DFT results

According to r2SCAN+rVV10, AuTaWTe5 (P2_1/m, monoclinic) has a magnetic moment of 0.00 μB/atom.
According to r2SCAN+rVV10, Mg4InPSe4 (P3m1) has a magnetic moment of 0.00 μB/atom.
According to r2SCAN, Ba3ZrO5 (C2/c, monoclinic) has a magnetic moment of 0.00 μB/atom.
At the r2SCAN+rVV10 level, Cu2Mn2WTe6 (P-42_1m, tetragonal) shows a magnetic moment of 0.00 μB/atom.
At the r2SCAN level, Be4SiN4 (P-43m, cubic) shows a magnetic moment of 0.00 μB/atom.
According to HSE06, KSrMg2CoFe7O16 (P1, triclinic) has a magnetic moment of 0.00 μB/atom.
According to r2SCAN, AlGeO3 (P-31m, trigonal) has a magnetic moment of 0.00 μB/atom.
At the r2SCAN+rVV10 level, In2GeTe4 (P1) shows a magnetic moment of 0.00 μB/atom.
According to r2SCAN+rVV10, ZnNiSb2S5 (P3m1, trigonal) has a magnetic moment of 0.01 μB/atom.
According to r2SCAN, MnFeGe2 (Amm2, orthorhombic) (remark: the magnetic order is undecided) has a magnetic moment of 1.31 μB/atom.
According to PBEsol, LaCoPt4 (P6/mmm) has a magnetic moment of 0.00 μB/atom.
At the r2SCAN+rVV10 level, TiMnAuP (P4/mmm) (remark: the magnetic order is undecided) shows a magnetic moment of 0.50 μB/atom.